Computed values

| Compound | System | Functional | Remark | Maxwellian-averaged ionization rate coefficient at an electron temperature of 2 eV [m³/s] | Maxwellian-averaged ionization rate coefficient at an electron temperature of 3 eV [m³/s] | Maxwellian-averaged ionization rate coefficient at an electron temperature of 5 eV [m³/s] | Maxwellian-averaged ionization rate coefficient at an electron temperature of 10 eV [m³/s] |
|---|---|---|---|---|---|---|---|
| gaseous Ge(NCO)4 | name: tetrakis(isocyanato)germane | binary-encounter-Bethe (BEB) theory on Hartree-Fock orbitals with an ωB97M-V threshold | not checked against measurements | 1.2e-16 | 1.4e-15 | 1.2e-14 | 8.5e-14 |
| gaseous Al(CH2Ph)Cl2 | name: (benzyl)dichloroaluminium | binary-encounter-Bethe (BEB) theory on Hartree-Fock orbitals with an ωB97M-V threshold | not checked against measurements | 6.5e-16 | 4.9e-15 | 3.1e-14 | 1.6e-13 |
| gaseous Fe(NO) | name: nitrosyliron | binary-encounter-Bethe (BEB) theory on Hartree-Fock orbitals with an ωB97M-V threshold | not checked against measurements; its ionization threshold is unsure; Hartree-Fock's electronic state may differ from DFT's; a ground state's spin is unsure; spin-contaminated | 6.8e-16 | 3.2e-15 | 1.4e-14 | 5.3e-14 |
| gaseous SiCl2I2 | name: dichlorodiiodosilane | binary-encounter-Bethe (BEB) theory on Hartree-Fock orbitals with an ωB97M-V threshold | not checked against measurements | 5.7e-16 | 4.7e-15 | 3e-14 | 1.4e-13 |
| gaseous SiH2(NH2)2 | name: diaminosilane | binary-encounter-Bethe (BEB) theory on Hartree-Fock orbitals with an ωB97M-V threshold | not checked against measurements | 2.2e-16 | 1.8e-15 | 1.2e-14 | 6.1e-14 |
| gaseous CF3OH | name: trifluoromethanol | binary-encounter-Bethe (BEB) theory on Hartree-Fock orbitals with an ωB97M-V threshold | not checked against measurements | 9.3e-18 | 1.6e-16 | 2.1e-15 | 2e-14 |
| gaseous GaCl3(CO) | name: carbonyltrichlorogallium | binary-encounter-Bethe (BEB) theory on Hartree-Fock orbitals with an ωB97M-V threshold | not checked against measurements | 1.7e-16 | 1.8e-15 | 1.5e-14 | 8.7e-14 |
| gaseous S2 | name: disulfur | binary-encounter-Bethe (BEB) theory on Hartree-Fock orbitals with an ωB97M-V threshold | not checked against measurements | 2.9e-16 | 2.1e-15 | 1.2e-14 | 5.8e-14 |